First-principles data

compound  symmetry  method  remark  energy of formation [eV per atom]  experimental value
InYPd5AsP  P4mm  DFT-PBEsol  -  -0.78  -
As2O2Te  I4/mmm  SCAN+rVV10  -  -0.46  -
ordered Ta0.8Nb0.2C  I4/m  DFT-r2SCAN  -  -0.74  -
cinnabar (mercury sulfide)  -  LDA+SOC  doubtful: it includes the strain energy of another functional's geometry  -0.23  formation enthalpy -58.2 kJ/mol, or -0.302 eV/atom (α (cinnabar), 298 K)
TaPd2In  P4/mmm  DFT-r2SCAN  -  -0.31  -
ordered Ba1.5Sr0.5GeO4  Amm2  MACE-MPA-0 (machine-learned potential)  -  -2.46  -
MgHfPtZn  P-42m  DFT-HSE06  doubtful: it includes the strain energy of another functional's geometry  -0.67  -
ordered Zn0.25Cd0.75S0.875Se0.125  P3m1  DFT-r2SCAN  -  -0.80  -
BAl3AsSb3  P3m1  DFT-r2SCAN  -  0.10  -
Nb5MnRh4  P4/mmm  DFT-HSE06  -  -0.29  -
rock-salt tin selenide  -  MACE-MPA-0 (machine-learned potential)  -  -0.44  SnSe (Pnma): formation enthalpy -88.7 kJ/mol (298.15 K)
Ce3LuTe2SeS  Pm  DFT (LDA)  doubtful: it includes the strain energy of another functional's geometry  -1.60  -
VAu  P21/m  MS2  doubtful: it includes the strain energy of another functional's geometry  -0.04  -
Zr2Nb3Te4  Cm  DFT-HSE06  doubtful: it includes the strain energy of another functional's geometry  -0.75  -
MoCr2Ge  Ama2  DFT-PBEsol  -  -0.14  -
Pb2CdSnTe4  I4/mmm  MS-B86bl  doubtful: it includes the strain energy of another functional's geometry  -0.31  -
Zn4N  Pm-3m  PET-OMAD-S (machine-learned potential)  -  0.35  -
ordered Mg0.5Cd0.5CuTe2  I-4m2  DFT-PBEsol  -  -0.18  -
GaMnRh2  P4/mmm  PET-OMat-S (machine-learned potential)  -  -0.51  -
Y2Cr2C3  C2/m  revTPSS  doubtful: it includes the strain energy of another functional's geometry  -0.41  -
ZrWCrC  P-6m2  PET-OMat-S (machine-learned potential)  -  0.03  -
SnHfS2Se2  C2/m  rev-vdW-DF2  -  -0.94  -
CaRuN3  Cmcm  RPA@r2SCAN  -  0.04  -
TaCo3Al2  P4/mmm  r2SCAN-L  doubtful: it includes the strain energy of another functional's geometry  -0.44  -
InSbTe2  Fd-3m  PET-OMAD-S (machine-learned potential)  -  -0.17  -
PtAg3Au3In5  P3m1  N12  -  0.00  -
Zr2Sn  I4/mcm  MS2  doubtful: it includes the strain energy of another functional's geometry  -0.57  -
Sc4CoCu3  P4/mmm  vdW-DF-cx  -  -0.30  -
PuAl2  Fd-3m  DFT-r2SCAN  not the ground state  -0.52  formation enthalpy -141.9 kJ/mol
C2H8CdI2N4O2  P21/c  rVV10  -  -0.60  -
ScAl2  P6/mmm  TM  -  -0.46  ScAl2 (Fd-3m): formation enthalpy -141.6 kJ/mol (reaction calorimetry)
NaSrSbCl6  P312  DFT-PBEsol  -  -1.63  -